1. Al4AsBi3 (Pmm2, orthorhombic): PBEsol enthalpy of formation 0.00 eV/atom
2. SrMgCu2Si2 (P-3m1, trigonal): PET-OMAD-S (machine-learned potential) B0 69 GPa
3. BaSrWMoO8 (I-4, tetragonal): HSE06 atomic volume 15.9 Å3/atom
4. ZnGa2SeSTe2 (P1), -1% biaxial strain in the (100) plane: DD-PBE0 calculated minimum direct band gap 2.047 eV